- Ag3AuCu2Ga4 (Amm2): r²SCAN atomic volume 15.9 Å³/atom
- Mg<sub>2</sub>TaN<sub>3</sub> (C2/m), Mo<sub>Ta</sub> defect, sublattice concentration 1/6: r²SCAN total spin magnetic moment of the cell 1 μ_B
- chalcopyrite silver thiogallate, Bi<sub>Ag</sub> defect, x_Bi = 25%: HSE06 (remark: doubtful: a hybrid seldom loses a moment, so this one has probably kept a false state from its start) theoretical largest energy gap near the Fermi level 1.463 eV, theoretical E<sub>LUMO</sub> − E<sub>HOMO</sub> 0.000 eV, total spin magnetic moment of the cell 0.001 μ_B, maximum site-projected spin moment 0.001 μ_B [measured: undoped AgGaS2 (I-42d): band gap = 2.73 eV (direct)]
- zinc polonide (ZnPo) (F-43m), Zn<sub>i</sub><sup>×</sup> defect, calculated in a cell of 32 atoms: r²SCAN total spin magnetic moment of the cell 0.000 μ_B, maximum site-projected spin moment 0.000 μ_B
- TiNb<sub>2</sub>C<sub>2</sub> (C2/c): r2SCAN+SOC N(E) within ~0.4 eV of E<sub>F</sub> 0.499 states/eV per atom
- platinum (Pt), film with its surfaces parallel to the (111) planes, around 9 angstroms thick, outermost platinum swapped out for nickel: HSE06 (remark: doubtful: the cells may be in different spin or electronic states, so their differences needn't come from the stated change) magnetic moment per atom 0.71 μB/atom
- Ti<sub>6</sub>PtTe<sub>2</sub> (P-62m), Va<sub>Ti</sub><sup>×</sup> defect (11-fold site), calculated in a cell of 27 atoms: optB88-vdW N(E) within ~0.4 eV of E<sub>F</sub> 0.942 states/eV per atom
- SrAu<sub>10</sub>Al<sub>2</sub> (P-1), Pt<sub>Au</sub> defect (next to 2 Al, 7 Au and 1 Sr), sublattice concentration 1/20: PBEsol N(E) within ~0.4 eV of E<sub>F</sub> 0.270 states/eV per atom